Within HSE06, trigonal CdHgSTe in #156 is found to have a computed Eg of 0.4 eV.